Simulation summary

GGA-PBEsol gives a (0001)-oriented surface of Pt3In2 [P63/mmc, No. 194] (film 13.7 angstroms in thickness) (remark: doubtful) an average DOS within approximately ±0.2 eV of the Fermi level of 0.405 states/eV per atom. rev-vdW-DF2 gives an isolated sheet of MnBi2P2I2 [R-3m, No. 166] (2 layers thick) an E_vac − EF of 4.89 eV. SevenNet-0 (machine-learned potential) predicts that Ba8HfZrO12 [R-3] has a formation energy from the elements of -2.87 eV per atom. GGA-PBEsol predicts that a (001)-oriented surface of Ni3In2Bi2 [C2/m, No. 12] (film 5.1 angstroms in thickness) has an average DOS within approximately ±0.2 eV of the Fermi level of 0.755 states/eV per atom. GGA-PBE gives nitrogen substituting for oxygen (NO) (site 1 of 3) in ordered Mg0.4Zn0.6O [C2/m, No. 12] (1 out of 15) a substitution energy of 4.87 eV. RPBE predicts that a (110)-oriented surface of tetragonal NiZn (film 7.5 angstroms in thickness) has a theoretical energy gap of 0.00 eV. r²SCAN predicts that a neutral Mg vacancy (site 2 of 2) in Mg2GeHfO6 [R3] (40-atom cell) has a theoretical largest spacing between adjacent energy levels near the Fermi level of 4.489 eV and a theoretical gap between the highest occupied and lowest unoccupied levels of 0.053 eV. WC gives a (100)-oriented surface of ordered Ge0.5Si0.5O2 [Cmmm, No. 65] (film 9.2 angstroms in thickness) (remark: doubtful: it includes the strain energy of another functional's geometry) an E_surf of 1.43 J/m². PET-OMat-S (machine-learned potential) predicts that a (001)-oriented surface of iron trigallide [P42/mnm, No. 136] (film 9.8 angstroms in thickness) has an E_surf of 1.51 J/m². GGA-PBEsol predicts that a (110)-oriented surface of strontium [Im-3m, No. 229] (film 9.9 angstroms in thickness) (remark: doubtful) has an average DOS within approximately ±0.2 eV of the Fermi level of 1.106 states/eV per atom. GGA-PBEsol gives a neutral molybdenum vacancy (VMo) (next to 6 S) in ordered MoS1.5Se0.5 [P3m1, No. 156] (24-atom supercell) (remark: doubtful: the moment doesn't fit the electron count, so bands are partly filled on this k-mesh) a cell spin magnetic moment of 1.812 μ_B and a maximum local spin moment of 0.230 μ_B. GGA-PBE gives Zn4SnGe3O12 [Cm, No. 8] a conduction-band effective mass of 0.32 m_0.